Simulation summary

hybrid DFT (HSE06) run on HoNbO₃ in Ima2, no. 46, temperature: 300 finished: κ_L along c at 300 K (HSE06, phonon BTE) = 28.45 W/(m·K)
r²SCAN+rVV10 run on Mg₅Te₄S in I-4m2, no. 119 finished: volumetric mass density = 3.57 g/cm³, energy above the convex hull of competing phases = 38 meV atom⁻¹, atomisation energy per atom = 3.34 eV atom⁻¹
DFT (PBEsol) run on Re₂OsC in P-6m2, no. 187 finished: atomic volume = 12.0 Å^3/atom
DFT (PBEsol) run on Mg₂HfZr₃N₆ in C2, no. 5 finished: volumetric mass density = 7.13 g/cm³, energy above the convex hull of competing phases = 36 meV atom⁻¹, DOS at the Fermi level = 0.22 per eV per atom
r²SCAN+rVV10 run on HgCdAsP₃ in C2, no. 5 finished: volumetric mass density = 5.88 g/cm³, energy above the convex hull of competing phases = 41 meV atom⁻¹, atomisation energy per atom = 2.69 eV atom⁻¹
G0W0 with spin-orbit coupling run on calcium pyrotantalate (Ca₂Ta₂O₇) in Fd-3m, no. 227 finished: calculated E_g = 4.63 eV
r²SCAN+rVV10 run on Si(CN2)2 in Pn-3m, (110) surface finished: surface energy σ = 0.99 J/m2
TASK run on MgZn2Se2S in P3m1 finished: excess of the minimum direct energy gap over E_g (DFT, TASK functional) = 0.00 eV
DFT (r2SCAN) run on Y5Ge6 in Cmmm finished: avg. imaginary dielectric constant from band-to-band transitions (800–2500 nm) = 28.8, mean absorption cross section per unit volume of a small sphere in water at wavelengths from 700 to 1350 nm = 5.8 μm² per μm³, mean absorption cross section per unit volume of a small sphere in water at wavelengths from 400 to 700 nm = 13.7 μm² per μm³
hybrid DFT (HSE06) run on Ti₅WO₁₃ in P2₁/c, no. 14 finished: ε(0) = 142.2
DFT (r2SCAN) run on MgCoB₄ in Pbam, no. 55, (211) face, no spin finished: vacuum work function = 4.52 eV
hybrid DFT (HSE06) run on YZrONS in P-3m1, no. 164 finished: calculated E_g = 2.33 eV
DFT (r2SCAN) run on ZnV₄O₁₁ in C2/m, no. 12, (100) face finished: ionization potential (IP) = 8.53 eV
DFT (r2SCAN) run on ScMn2Ge2 in I4/mmm finished: volumetric mass density = 5.99 g/cm³, energy above the convex hull of competing phases = 36 meV atom⁻¹, atomisation energy per atom = 4.09 eV atom⁻¹, DOS at the Fermi level = 0.67 per eV per atom
DFT (r2SCAN) run on Ca₂OCl₂ in Ibam, no. 72, (211) face finished: surface energy σ = 0.49 J/m2
DFT (r2SCAN) run on DyPaNi2B8 in I4/mmm finished: atomic volume = 10.0 Å^3/atom
r²SCAN+U run on Nb2MoO3 in P4/mmm finished: atomic volume = 12.4 Å^3/atom
r²SCAN+U run on vanadium pentoxide (V₂O₅) in P2₁/c, no. 14 finished: ε(0) = 24.2; vs measured: V2O5 (Pmmn): static permittivity 13.84
DFT (r2SCAN) run on Pt3WO6 in R-3 finished: modulus of elasticity in shear = 98 GPa, Young's modulus = 258 GPa
Meep, on r²SCAN run on KSbO3-type Bi₃Os₃O₁₁, gap: HSE06, wavelength: 248, period: 100, width: 30, height: 150 finished: extinction ratio of the wire grid at 248 nm = 29.1 dB, wire-grid polarizer transmittance at 248 nm = 45 %
r²SCAN+U+rVV10 run on VOF₄ in P2₁/m, no. 11 finished: calculated minimum vertical gap between the valence and conduction bands = 1.03 eV
DFT (r2SCAN) run on C15 HfMo₂, (331) face finished: vacuum work function = 3.77 eV
hybrid DFT (HSE06) run on MgZnTi₂O₆ in R3, no. 146 finished: calculated minimum vertical gap between the valence and conduction bands = 5.10 eV, volumetric mass density = 4.56 g/cm³, energy above the convex hull of competing phases = 17 meV atom⁻¹
DFT (r2SCAN) run on AgCu₂TaSe₄ in P-42m, no. 111, (103) face (remark: may be polar) finished: surface energy σ = 0.54 J/m2